DFT results

Q: What does r2SCAN+rVV10 give for the reaction Si-H + H2 → Si-H + H2 of one molecule with one Si-H bond in hydrogenated amorphous silicon carbonitride (SiCN:H) with 21% H (modelled as Si46N32C26H28) (at one 1.49 Å bond picked as typical, with the attacked Si bonded to 1 H, 1 N and 2 C, and the leaving H to 1 Si, in the product) (remark: the glass is a bond-switching model)?
A: The distance from the attacked Si to the molecule's attacking H is 1.49 Å.